RPBE + harmonic transition-state theory on rescaled r2SCAN geometries and vibrations run on CuAl2 in I4/mcm, O migration by the interstitial mechanism, in the fastest direction, along [001] (remark: not checked against measurements) finished: log10 diffusivity (m²/s, T = 100 °C) = -20.2, log10 diffusivity (m²/s, T = 400 °C) = -13.9, log10 diffusivity (m²/s, T = 800 °C) = -10.9, Arrhenius activation energy Ea of diffusion at 400 °C = 1.05 eV, log10 of the diffusion pre-exponential factor D0 (m²/s) at 400 °C = -6.0
PBEsol + harmonic transition-state theory on rescaled r2SCAN geometries and vibrations run on rhodium silicide in Pnma, no. 62, interstitial O diffusion, in the slowest direction, along [100] (remark: not checked against measurements; rough, as the barrier is comparable to kT) finished: log10 diffusivity (m²/s, T = 100 °C) = -25.3, log10 diffusivity (m²/s, T = 400 °C) = -16.7, log10 diffusivity (m²/s, T = 800 °C) = -12.7, Arrhenius activation energy Ea of diffusion at 400 °C = 1.43 eV, log10 of the diffusion pre-exponential factor D0 (m²/s) at 400 °C = -6.0
r2SCAN + harmonic transition-state theory run on titanium in P6_3/mmc, no. 194, interstitial O diffusion, in the slowest direction, nearly isotropic (remark: this method missed its lab check on diffusivities) finished: log10 diffusivity (m²/s, T = 100 °C) = -36.4, log10 diffusivity (m²/s, T = 400 °C) = -22.9, log10 diffusivity (m²/s, T = 800 °C) = -16.6, Arrhenius activation energy Ea of diffusion at 400 °C = 2.25 eV, log10 of the diffusion pre-exponential factor D0 (m²/s) at 400 °C = -6.1